DFT results

r2SCAN meta-GGA predicts that Ba5Pd2Ag (No. 140) has an ε″ (interband, 0.5 eV) of 62, an ε″ (interband, 0.75 eV) of 38, an ε″ (interband, 1 eV) of 29, an ε″ (interband, 1.25 eV) of 19, an ε″ (interband, 1.5 eV) of 16 and an ε″ (interband, 2 eV) of 10.

r2SCAN meta-GGA gives BaZn2(PO4)2 (No. 148) an energy separation ΔE to the next valence band of 0.00 eV.

r2SCAN+rVV10 shifted to the HSE06 gap predicts that hydrohalite (NaCl·2H2O) has a zero-frequency electronic refractive index of 1.50, an ion-clamped dielectric constant of 2.26, a real refractive index (589 nm) of 1.52, a zero-frequency electronic birefringence Δn(0) of 0.007, an optical anisotropy Δn (589 nm) of 0.008 and an Abbe value of 58.

r2SCAN meta-GGA predicts that Mg3NiAl3Si2 (P-62m) has a bulk modulus B_0 of 88 GPa.

r2SCAN meta-GGA predicts that Ni3CuC (Pm-3m) has a Ni 3d partial density of states at the Fermi level per eV per Ni atom of 0.63, a Cu 3d partial density of states at the Fermi level per eV per Cu atom of 0.095 and a C 2p partial density of states at the Fermi level per eV per C atom of 0.45.

HSE06 hybrid DFT predicts that K2MnCrN4 (No. 5) has a calculated band gap in one spin channel of 1.03 eV.

r2SCAN meta-GGA gives KGdBeF6 (No. 11) a ⟨V_Bader⟩(K) of 19.3 Å^3, a ⟨V_Bader⟩(Gd) of 13.5 Å^3, a ⟨V_Bader⟩(Be) of 1.3 Å^3 and a ⟨V_Bader⟩(F) of 14.5 Å^3.

r2SCAN meta-GGA predicts that CaIrAl4Si2 (No. 123) has a modulus of rigidity of 58.9 GPa, an elastic modulus of 148 GPa, a Poisson ratio (ν) of 0.26, a crystallographic density D_x of 4.59 g/cm^3, a bulk modulus −V(∂P/∂V) of 102 GPa and a universal anisotropy of 0.03.

r2SCAN+U predicts that La2NiSnO6 (No. 14) has an average net Bader charge per La atom of 2.16 e, an average net Bader charge per Ni atom of 1.34 e, an average net Bader charge per Sn atom of 2.51 e and an average net Bader charge per O atom of -1.36 e.

r2SCAN meta-GGA predicts that Mg2Pd3Au4 (C2/m) has an elastic tensor component C44 of 50.3 GPa, an elastic tensor component C55 of 37.1 GPa, an elastic tensor component C66 of 55.2 GPa, an elastic tensor component C15 of 19.0 GPa, an elastic tensor component C25 of -2.8 GPa and an elastic tensor component C35 of -18.2 GPa.

HSE06 hybrid DFT gives Tl3LaEr2Te6 (No. 12) (remark: 4f levels left out) a calculated bandgap energy of 1.09 eV.

r2SCAN+rVV10 shifted to the HSE06 gap gives zinc molybdenum oxide (No. 15) an index of refraction for b-polarized light (589 nm) of 2.14, a refractive index at 589 nm at 52° to the c axis of 2.35 and a refractive index at 589 nm for light polarized at 11° to a of 2.48.

r2SCAN+rVV10 predicts that C5H13N3O4S (No. 2) has a hole effective mass at 4° from the a axis of 2.9 m0 and an effective hole mass at 13 degrees from the direction perpendicular to the a–c plane of 24 m0.

r2SCAN meta-GGA gives W5Mo7 (No. 10) a modulus of rigidity of 142 GPa, an elastic modulus of 367 GPa, a Poisson ratio (ν) of 0.29, a crystallographic density D_x of 14 g/cm^3, a bulk modulus −V(∂P/∂V) of 292 GPa and a universal anisotropy of 0.12.

r2SCAN+rVV10 predicts that C8H6Br2Cl2CuN4 (No. 14) has an elastic tensor component C44 of 18.2 GPa, an elastic tensor component C55 of 5.2 GPa, an elastic tensor component C66 of 4.0 GPa, an elastic tensor component C15 of -0.3 GPa, an elastic tensor component C25 of -1.5 GPa and an elastic tensor component C35 of -1.4 GPa.

r2SCAN meta-GGA predicts that YCu8In3 (R3m) has a nearest-neighbour Cu–Cu distance of 2.50 angstrom, a Cu–In nearest-neighbor distance of 2.91 angstrom and an Y–Cu nearest-neighbor distance of 2.95 angstrom.